Simulation summary

Formula; Symmetry; System; Method; Remark; Result
HCOOH adsorbed on Ir(111) precovered with 2.9 CH2CHCH2 per nm²; -; 1.03 nm² cell; rev-vdW-DF2; -; "q_ads (Bader) -0.06 e; ΔΦ (after minus before adsorption) -0.25 eV; largest harmonic frequency of the adsorbed species 2959 cm-1"
bilayer of α-In₂Se₃-type In₂S₃ (fourfold side down) on α-In₂Se₃-type In₂S₃ (fourfold side up) sliding from AcBbA BcCaB to AcBbA CaAbC stacking; -; biaxial strain ε = +4%, site order: bottom to top, uppercase = anion; HSE06-D3(BJ) on r2SCAN+rVV10 geometries; not checked against measurements; "Δ(V_vac,top − V_vac,bottom) -146.5 mV; half the magnitude of the change in 2D out-of-plane polarization on switching 0.649 pC/m"
Mo at the coincidence interface of Ir(111) with O-terminated α-quartz SiO2(0001); -; one solute atom per 0.83 nm², matched at 13:4 surface cells, rotated by 13.9°, SiO2 strained by -0.4% and -0.4%; DFT-PBEsol; "not checked against measurements; an idealized interface, with no sites tried inside the SiO2; the partner has distorted"; solute segregation energy to the lowest-energy site from a substitutional site in bulk Ir (negative if bound) -1.20 eV
a-SiC:H with 42 at.% H (modeled as Si₄₀C₄₄H₆₀); -; reaction Si-Si + CH3OH → Si-OCH3 + H-Si of one molecule with one Si-Si bond, one 2.39 Å site chosen for a low transition-state energy, attacked Si having 2 C and 2 Si nearest neighbours, leaving Si having 1 H, 2 C and 1 Si, at angles of 98°, 116° and 116° to the bond; r2SCAN on r2SCAN+rVV10 geometries; "not checked against measurements; the glass is a bond-switching model"; ΔE(free molecule + empty glass → pre-reaction complex) 0.56 eV
monoclinic hafnium dioxide; -; Zr incorporated on the Hf sublattice paired with F incorporated on the O sublattice, charge -1, on the O site with 3 Hf at 2.04 to 2.14 Å, atom: F with 2 Hf at 2.15 to 2.24 Å, 1 Zr at 2.26 Å and 6 O at 2.46 to 2.78 Å, part of the defect; HSE06 ΔSCF on r2SCAN geometries; such values missed their lab check, which had only other elements; ΔEB(F 1s) relative to F_O (q = +1) -0.82 eV
AlN; P63mc; ordered alloy with Y on 1 of 4 Al sites, wurtzite structure, neutral Al3YN4 cell of symmetry P3m1, Y fills whole (0001) planes, in tension along [0001], other stresses relaxed; DFT-r2SCAN; "the cell distorts with no load, and only one orientation of that was followed; a plane has slipped, so the cell is no longer wurtzite"; "volume change at 1% tensile strain 0.6 %; volume change at 2.5% tensile strain 1.6 %; volume change at 5% tensile strain 3.4 %; volume change at 7.5% tensile strain 5.2 %; volume change at 10% tensile strain 7.4 %; volume change at 12.5% tensile strain 9.6 %"
Si₀.₅Ge₀.₅(100)-(2×1) with the single dangling bond of every dimer atom passivated by H; -; band of the bend of SiH bonded to two Ge and Si (4 modes per cell) at the reacting site before the step Si-H* + Hf(NMe2)4 → Si-Hf(NMe2)3* + HNMe2, cell area 1.2 nm²; rev-vdW-DF2; "not checked against measurements; one random arrangement of the alloy"; per-cell infrared absorption intensity for light polarized normal to the surface 0.5 km/mol
NH₂- and NH-covered beta-phase Si₃N₄(0001) (6.0 and 6.0 per nm², respectively); -; "Si atom (in a molecule with no bond to the surface; bonded to 4 O) of intact adsorbed Si(OEt)4, surface coverage 0.67 nm⁻²"; HSE06 ΔSCF on r2SCAN+rVV10 geometries; its lab check passed, but had no case like this; "binding energy Eb of the silicon 2p3/2 level with respect to the vacuum level of the surface without adsorbates (calibrated to one measured line) 106.93 eV; ΔBE(Si 2p3/2) vs. the substrate peak 2.26 eV"
HfSiO₄ (amorphous); -; reaction Hf-O + CH3OH → Hf-OCH3 + H-O of one molecule with one Hf-O bond, one site selected for low TS energy, d(Hf–O) = 1.98 Å, ∠Hf–O–Si = 142°, attacked Hf with 6 O neighbors, leaving O with 1 Si and 1 Hf; r2SCAN+rVV10; "a learned potential made the glass; other bonds change too; the attacked bond doesn't fully break"; reaction-energy zero-point correction ΔZPE (free gas and pristine glass as reference) 0.09 eV
wurtzite gallium(III) nitride; -; Mn incorporated on the Ga sublattice paired with F incorporated on the N sublattice, spin magnetic moments of 4 and 5 μB in charge states +2 and +1, respectively; HISS; such barriers missed their lab check, and real ones can be far lower; "Eb,n (classical, CC diagram, q = +2 before capture) 1.63 eV; Marcus electron-capture barrier, q = +2 1.89 eV; Marcus barrier for valence-band hole capture by the +1 charge state 0.00 eV"
gaseous AlMe2(hmds); -; name: (bis(trimethylsilyl)amido)dimethylaluminium; G0W0@ωB97X-D3(BJ)//ωB97X-D3(BJ); not checked against measurements; "electron binding energy of occupied level 2, numbered downward from the highest with degenerate levels taken together 10.1 eV; electron binding energy of occupied level 3, numbered downward from the highest with degenerate levels taken together 10.1 eV; electron binding energy of occupied level 4, numbered downward from the highest with degenerate levels taken together 10.7 eV; electron binding energy of occupied level 5, numbered downward from the highest with degenerate levels taken together 11.5 eV; electron binding energy of occupied level 6, numbered downward from the highest with degenerate levels taken together 11.8 eV; electron binding energy of occupied level 7, numbered downward from the highest with degenerate levels taken together 12.9 eV"
HfZrO₄ (HZO); P2₁; Rh incorporated on the Zr sublattice, alloy with an ordered atomic arrangement; DFT-HSE06; "not converged with the cell's size; less sure for a partly filled d or f shell; a charge may not be stable; the carriers may be the host's own; the host's gap may be too narrow"; "ε(3+/2+) − Ev 0.27 eV; Ec − ε(3+/2+) 5.46 eV"